First-principles data

At the r2SCAN+rVV10 level, a surface Si atom (bonded to H and 2 Si, and to C of the adsorbate; 1.4 Å below the adsorbate-free surface's top heavy atom) beside reacted CO2 (inserted into a surface Si-Si bond) on OH/H-terminated Si(100)-(2×1) (one of each per dimer, all OH on the same side of the dimer row) (coverage 0.85 per nm²) (remark: other products may be lower) shows a bond distance R(Si–H) of 1.49 Å, a shortest Si–Si bond length of 2.35 Å, a largest bond length d(Si–Si) of 2.37 Å and a Si–C bond length to the adsorbate of 1.93 Å.